DFT results

1. otherwise H-covered Si(001)-2×1, band of the symmetric Si-H stretch of SiH3 bonded to Ge (one mode per cell) at the reacting site after the step SiH3Cl(g) → SiH3* + Cl* (at neighbouring atoms of two dimers in one row (bare Ge and bare Ge)), 2.4 nm² cell: GGA-PBEsol (remark: the product may have lower forms) ω_harm 2135 cm-1
2. aqueous reaction H2O + H4O7Si4 (SMILES O[Si]12O[SiH]3O[SiH](O[SiH](O3)O1)O2) → H6O8Si4 (SMILES O[SiH]1O[SiH]2O[SiH](O1)O[Si](O)(O)O2), undissociated molecules at 1 mol/L in pure water, no explicit solvent: LC-ωPBE-D3(BJ)/SMD//B3LYP-D4 (remark: checked against only a few measurements) ΔrG(25 °C) -43.7 kJ/mol
3. reduced-density amorphous InGaZnO4 (ρ = 5.53 g cm⁻³), Ga atom (bonded to 4 O at 1.79 to 1.89 Å), defect-free, quenched sample 5: HSE06 on r2SCAN geometries (remark: such values missed their lab check; a learned potential made the glass) ⁷¹Ga C_Q -18.8 MHz
4. indium zinc oxide (amorphous, 1 In per 1 Zn), O atom (bonded to 1 In and 3 Zn; 3.02 Å from the defect) at an O vacancy (charge 0; the missing O was bonded to 3 In and 1 Zn; nearest metals Zn at 1.8 Å, In at 2.0 Å, In at 2.5 Å, In at 2.7 Å and Zn at 2.8 Å): LAK on r2SCAN geometries (remark: such values missed their lab check; a learned potential made the glass) ¹⁷O quadrupolar coupling constant C_Q 3.83 MHz